Calculated properties

With DFT (PBEsol), we obtain for Ca/Zr co-substituted wurtzite AlN with cation-site fractions of 4.17% Ca and 4.17% Zr (stress-free, one quasi-random Al44Ca2Zr2N48 cell, single domain) (remark: the same calculation in r2SCAN+rVV10 missed its lab check) a piezoelectric constant d33 of 8.7 pm/V, a piezoelectric constant d31 of -3.5 pm/V, a piezoelectric constant d15 of -3.5 pm/V and a piezoelectric constant d33,f of a clamped film (along c) of 6.05 pm/V. Calculations on pseudomorphic Pd on Cu(100) with RPBE (remark: the same calculation in r2SCAN+rVV10 missed its lab check on wetting; this method wrongly makes the bulk metal magnetic) yield an energy per atom to add monolayer 1 from the unstrained bulk metal (negative if it wets) of -0.09 eV, an energy per atom to add monolayer 2 from the unstrained bulk metal of 0.14 eV, an energy per atom to add monolayer 3 from the unstrained bulk metal of 0.11 eV and a change in surface energy from the first monolayer, against the bulk metal of -0.21 J/m². With detailed balance with unit sticking on r2SCAN+rVV10//rev-vdW-DF2, we obtain for TiBr4 on the mixed nitrogen/titanium-terminated TiN (100) surface (remark: the same calculation in rev-vdW-DF2 missed its lab check on binding energies) a log10 of the desorption rate constant in s⁻¹ (200 °C) of -27.4, a log10 of the desorption rate constant in s⁻¹ (300 °C) of -19.5 and a log10 of the desorption rate constant in s⁻¹ (400 °C) of -14.0. With ωB97X-D3(BJ), we obtain for the transition state of the gas-phase ligand exchange SiH2Cl2 + Al(N(CH3)2)3 → SiHCl2N(CH3)2 + AlH(N(CH3)2)2 (singlet path, step 2 of 2) a Si-H distance (bond that the reaction breaks) of 1.60 Å, a Si-H Mayer bond order (bond that the reaction breaks) of 0.57, a Al-N distance (bond that the reaction breaks) of 1.93 Å, a Al-N Mayer bond order (bond that the reaction breaks) of 0.68, a Si-N distance (bond that the reaction forms) of 1.93 Å and a Si-N Mayer bond order (bond that the reaction forms) of 0.70. With PBEsol ΔSCF on r2SCAN+rVV10 geometries, we obtain for a Br atom (in HBr; bonded to H; accepting an H bond from O) of reacted HBr (split into Br (with no bond to the surface) and H (on O)) on Si(100)-(2×1), with one OH and one H on each dimer, and every OH on the same side of the row (coverage 0.85 per nm²) (remark: its lab check passed, but had no case like this; other products may be lower) a core-level Br 3d5/2 binding energy (from the vacuum level of the adsorbate-free surface, calibrated to one measured line) of 72.87 eV. With rev-vdW-DF2, we obtain for MoF3 adsorbed on Si-terminated hexagonal MoSi2(10-11) (remark: this method missed its lab check on binding energies; the surface itself rearranges; a bond is so stretched that an adsorbate may be little more than its pieces; some starts fell apart, so it may be short-lived) a harmonic free energy of adsorption at 10 Pa (200 °C) of -2.47 eV, a harmonic free energy of adsorption at 10 Pa (300 °C) of -2.19 eV and a harmonic free energy of adsorption at 10 Pa (400 °C) of -1.92 eV. With PBEsol on r2SCAN geometries, we obtain for H on O's site (2.6 Å into the amorphous HfO2 from the electrode's outer plane; nearest its centre are H at 0.0 Å, O at 1.0 Å and O at 1.9 Å) in a stack of amorphous HfO2 between TiN(001) electrodes with 5.2 more O per nm² (remark: atoms' shifts narrowly missed their lab check; one small model of the interface; the stack has a lower, rebuilt form; atoms move off their sites) an initial-state O 1s binding-energy shift caused by the defect (mean over 2 atoms 2.8 Å from the defect's centre) of 0.16 eV, an initial-state Hf 4f binding-energy shift caused by the defect (one atom 2.8 Å from the defect's centre) of -0.10 eV, an initial-state O 1s binding-energy shift caused by the defect (one atom 3.0 Å from the defect's centre) of 0.21 eV, an initial-state N 1s binding-energy shift caused by the defect (one atom 3.1 Å from the defect's centre) of 0.29 eV, an initial-state N 1s binding-energy shift caused by the defect (one atom 3.3 Å from the defect's centre) of 0.13 eV and an initial-state O 1s binding-energy shift caused by the defect (mean over 2 atoms 3.3 Å from the defect's centre) of 0.12 eV. Calculations on interstitial B in 4H-SiC (space group P63mc) (4H polytype, charge +3, no free-carrier scattering, 1e20 defects/cm³) with HSE06 (partly with r2SCAN force constants) + T-matrix and Boltzmann transport (remark: the same calculation in r2SCAN missed its lab check on dopants that give free carriers; the defect's scattering is probably a little low; from a small supercell, whose images affect the defect strongly) yield a mean phonon-defect scattering rate (2 THz) of 0.023 ns⁻¹, a mean phonon-defect scattering rate (3 THz) of 0.14 ns⁻¹, a mean phonon-defect scattering rate (4 THz) of 0.54 ns⁻¹, a mean phonon-defect scattering rate (6 THz) of 4.6 ns⁻¹, a mean phonon-defect scattering rate (8 THz) of 53 ns⁻¹ and a mean phonon-defect scattering rate (12 THz) of 170 ns⁻¹. Calculations on an interstitial H atom (H_i) in rock-salt magnesium monoxide (charge +1, no free-carrier scattering, 1e20 defects/cm³) with HSE06 (partly with r2SCAN force constants) + T-matrix and Boltzmann transport (remark: the same calculation in r2SCAN missed its lab check on dopants that give free carriers; the defect's scattering is probably a little low) yield a lattice thermal conductivity at 300 K (free paths limited by boundaries to 20 nm) of 17.2 W/(m K), a lattice thermal conductivity at 300 K (free paths limited by boundaries to 100 nm) of 26.6 W/(m K) and a lattice thermal conductivity at 300 K (free paths limited by boundaries to 1000 nm) of 35.3 W/(m K). With ωB97M-V/SMD//B3LYP-D4 with no outer waters, we obtain for the aqueous conversion of [Ba(C2O4)(H2O)8] (tricapped trigonal prismatic, singlet, ligand bound by 1 carboxyl O) to [Ba(C2O4)(H2O)5] (capped trigonal prismatic, singlet, ligand bound by 2 carboxyl O) (balanced by liquid water; ligand, in any protonation state: oxalate) (remark: not checked against measurements) a standard Gibbs energy change at 25 °C of -16.2 kJ/mol. With r2SCAN+rVV10, we obtain for hydroxylated α-cristobalite SiO2(101) with 4.9 single silanols per nm², after adsorption of 2.5 HCl per nm² (1.63 nm² cell) a mean Bader charge before the modification (surface Si bonded to 1 Cl of the added atoms) of 3.35 e, a mean Bader charge after the modification (surface Si bonded to 1 Cl of the added atoms) of 3.30 e, a mean length of the intact back bonds to O before the modification (surface Si bonded to 1 Cl of the added atoms) of 1.617 Å and a mean length of the intact back bonds to O after the modification (surface Si bonded to 1 Cl of the added atoms) of 1.609 Å. Calculations on oxygen-deficient antipolar Pbca Hf0.5Zr0.5O2 with cation fractions of 6.25% Y and 3.12% Ti compensated by vacancies at 1.56% of the oxygen positions (stress-free, one quasi-random Zr15Hf14Y2TiO63 cell) with HSE06 on r2SCAN+rVV10 geometries (remark: not checked against measurements) yield an energy relative to the polar Pca21 phase of -5.2 meV per formula unit. With ωB97M-V//ωB97X-D3(BJ), we obtain for the gas-phase dissociative ionization e⁻ + SnH2(iPr) → SnH2 + iPr⁺ + 2 e⁻ (remark: not checked against measurements) a thermochemical threshold energy at 0 K of 8.63 eV. Calculations on a Ga atom (bonded to 4 O; to 5 O without the defect; 2.33 Å from the defect) at an O vacancy holding one H (charge +1; as H on metal; the missing O was bonded to 3 Ga and 1 Zn; nearest metals Ga at 1.8 Å, Ga at 2.2 Å, Ga at 2.3 Å, Zn at 2.3 Å and Ga at 2.9 Å) in amorphous In-Ga-Zn-O (In:Ga:Zn = 1:3:2) with DFT (r2SCAN) (remark: not checked against measurements; a learned potential made the glass; without the cell's charged background, about 0.2 eV higher per unit of positive charge; with the core hole its sign may differ) yield an initial-state Ga 1s binding-energy shift (relative to its element's mean in the defect-free film) of 0.36 eV and an initial-state Ga 1s binding-energy shift (relative to the same atom without the defect) of 0.35 eV. Calculations on the reaction Mo(CO)6 → MoC6O6(NH2)* (in which the surface's Si-N bond parts, with what it took from the surface in brackets) at a full inhibitor layer of hexafluoroacetylacetone (enol) (bound by Hhfac + NH2* → C5HO2F6* + NH3; 1.7 per nm²) on amorphous Si3N4 with 4.3 NH2 and 4.3 NH per nm² (1.16 nm² cell, gas at 10 Pa) with transition-state theory on r2SCAN+rVV10 (remark: not checked against measurements; its edge-sharing tetrahedra may be unusually reactive; one patch of a glass that a learned potential made; the slab has a lower form; with estimated vibrations) yield a log10 of the prefactor of the reaction from the adsorbed state in s⁻¹ (250 °C) of 12.2 and a log10 of the rate constant of the reaction from the adsorbed state in s⁻¹ (250 °C) of -4.3. Calculations on N on O's site next to S on O's site in wurtzite ZnO (space group P63mc) (charge -1, atom: Zn with 1 N at 1.90 Å, 2 O at 2.00 to 2.01 Å and 1 S at 2.27 Å, 1.9 Å from the defect) with DFT (r2SCAN) yield a Bader charge of Zn (ground state) of 1.11 e and a change in the Bader charge of Zn (from the perfect crystal) of -0.16 e. Calculations on the reaction Hf* + F* + SiBr4(g) → HfBr* + SiFBr3(g) at the added Hf atom (originally bonded to 6 F) on HfF4(100) surface with one added formula unit of HfF4 (1.52 nm² cell) with ωB97M-V//r2SCAN+rVV10 (remark: not checked against measurements) yield a reaction energy of the ligand's uptake of -0.28 eV. With DFT (r2SCAN), we obtain for a Zn atom (neighbours O at 1.89, 1.94 and 1.97 Å; H at 1.75 and 1.83 Å; nearest metal Ga at 2.73 Å; 1.75 Å from the defect) at an O vacancy holding two H (charge +1; as two H on metals; the missing O was bonded to 2 Ga and 1 Zn; nearest metals Zn at 1.8 Å, Ga at 1.9 Å, Ga at 2.2 Å, Ga at 3.0 Å and Ga at 3.3 Å) in amorphous Ga-Zn oxide (Ga:Zn = 2:1) (remark: a learned potential made the glass; the structure isn't a minimum in HSE06; this form is never the stable one in HSE06) a net s spin on the atom (in its PAW sphere) of -0.010 electrons, a net p spin on the atom (in its PAW sphere) of -0.008 electrons and a net d spin on the atom (in its PAW sphere) of 0.065 electrons. Calculations on a Zn atom (neighbours O at 1.92, 1.94 and 2.03 Å; H at 1.59 Å; nearest metal Zn at 2.82 Å; 1.59 Å from the defect) at interstitial H (charge -1; as H on metal; nearest metals Zn at 1.6 Å, In at 1.8 Å, Zn at 3.0 Å, Ga at 3.2 Å and In at 3.3 Å) in InGaZnO4 (amorphous, quench rate = 270 K/ps) with HSE06 on r2SCAN geometries (remark: such values missed their lab check; a learned potential made the glass; usually not the lowest form at this charge; includes a lasting rearrangement of the glass) yield a quadrupole coupling C_Q of ⁶⁷Zn of 16.1 MHz and a field-gradient asymmetry η of 0.77. With DFT (r2SCAN), we obtain for an O atom (bonded to 2 In and 2 Zn; 2.83 Å from the defect) at interstitial H (charge -1; as a hydroxyl; nearest metals Zn at 2.4 Å, Zn at 2.5 Å, In at 2.6 Å, In at 2.6 Å and In at 3.1 Å) in amorphous In-Ga-Zn-O (In:Ga:Zn = 5:1:6) (remark: such values missed their lab check; a learned potential made the glass; it may ionize in a larger cell; metals trap two of the electrons, and in HSE06 such forms are almost never as stable as charge +1; includes a lasting rearrangement of the glass) a quadrupole coupling C_Q of ¹⁷O of -3.68 MHz and a field-gradient asymmetry η of 0.65. Calculations on a single gas-phase pair of neutral Ru and Cd atoms (lowest electronic state found, the interaction energy over the bare nuclei's repulsion) with scalar-relativistic r2SCAN (remark: not checked against measurements) yield a screening function (1.4 Å apart) of 0.00191, a screening function (1.5 Å apart) of 0.00136, a screening function (1.6 Å apart) of 0.000961, a screening function (1.8 Å apart) of 0.000431, a screening function (2 Å apart) of 0.000165 and a screening function (2.2 Å apart) of 4.18e-05. With ωB97M-V//ωB97X-D3(BJ), we obtain for the gas-phase formation of ZnH(C2H5) and CH3CH2SiH2SiH3 from Zn(C2H5)2 and Si2H6 via ligand exchange a Eckart tunneling factor at the highest transition state (100 °C) of 1.1, a Eckart tunneling factor at the highest transition state (200 °C) of 1.1, a Eckart tunneling factor at the highest transition state (300 °C) of 1 and a Eckart tunneling factor at the highest transition state (400 °C) of 1. With r2SCAN + SOC, we obtain for hexagonal La1 Ni1 Sb1 (space group P6_3/mmc) (r2SCAN structure) a mean Fermi velocity of 3.98 ×10⁵ m/s. With r2SCAN+rVV10, we obtain for rutile TiO2 with 1 Zr for Ti in 8 formula units ((110) film clamped to the lattice of RuO2, space group P1, the ideal rutile cell's axes a ≤ b) (remark: not checked against measurements; functionals give different space groups; for one orientation of the dopants) a lattice constant a of 4.523 Å, a lattice constant b of 4.523 Å, a lattice constant c of 3.106 Å, a volume per formula unit of 31.77 Å³ and a largest deviation of a cell angle from 90° of 0.8 degrees.